Computed values

Task: estimate the r²SCAN on HSE06 geometries result for Y on Hf's site next to interstitial Li in monoclinic HfO2 (P21/c) (charge +1, spin 1/2, about C1 symmetry, nucleus: O with 2 Hf at 2.10 to 2.23 Å and 1 Y at 2.28 Å, with the most spin) (remark: a lower, rearranged state exists; in a test radical the isotropic part was over 25% off the all-electron value).
Answer: isotropic ¹⁷O hyperfine coupling a -75.1 MHz and axial ¹⁷O hyperfine coupling b (A∥ = a + 2b) -97.1 MHz